Computed values

Mo in Im-3m, pair of substitutional chlorine (replacing molybdenum) and interstitial oxygen atoms, 108-site supercell, 2.36 Å apart, sharing no host neighbours, O beside 5 Mo by r2SCAN (remark: not checked against measurements; the interaction reaches far, so further shells and periodic images may matter) => binding energy (positive if they attract) 2.047 eV